Calculated properties

[r2SCAN shifted to the HSE06 gap] Ir2PdO6 in P321, #150: ordinary index n_o at 589 nm (E ⊥ c) = 3.90, refractive index along the c axis at 589 nm = 3.63
[r2SCAN+rVV10] AuSiTe in C2/m, #12: 5d orbital population per Au atom (occupied states) = 9.6, occupied Au 5d band center relative to the Fermi level = -5.13 eV, 3p orbital population per Si atom (occupied states) = 2.8, occupied Si 3p band center relative to the Fermi level = -4.48 eV, 5s orbital population per Te atom (occupied states) = 1.9, occupied Te 5s band center relative to the Fermi level = -11.61 eV
[DFT-r2SCAN] ZnSr2Te2F2 in P-4m2, #115: elastic stiffness C11 = 103 GPa, elastic stiffness C12 = 20.6 GPa, elastic stiffness C13 = 35.8 GPa, elastic stiffness C33 = 64.3 GPa, elastic stiffness C44 = 30.7 GPa, elastic stiffness C66 = 21.5 GPa
[DFT-r2SCAN] La6MgIn5 in Cmmm: B_0 = 48 GPa
[DFT-r2SCAN] La5YCu6 in Immm: calculated energy gap = 0.0 eV
[DFT-r2SCAN] Ni7Co2Y3 in R-3m, #166: net magnetization = 0.31 T, P(E_F) = -51 %
[DFT-r2SCAN] BiAuPd3 in P2_1/m, #11: Fermi-level density of states g(E_F) in the presence of SOC = 0.44 per eV per atom
[DFT-r2SCAN] GaPd2Mg2Sc5 in P4/mbm, #127: volume-normalized absorption cross section of a small nanosphere in water (400–700 nm) = 22 μm²/μm³, volume-normalized absorption cross section of a small nanosphere in water (700–1350 nm) = 6.6 μm²/μm³